Computed values

The (100) surface plane of SrAgSeF [P4/nmm, no. 129] (10.5 Å thick film) was studied in HSE06@PBE, where its computed Eg equals 1.6 eV.
The (001) surface plane of LuN (lutetium(III) nitride) [Fm3̄m, no. 225] (14.3 Å thick film) was studied in DFT-HSE06, where its computed Eg equals 1.2 eV. In the lab, bulk LuN (rock-salt, Fm-3m) shows a band gap of 1.6 eV.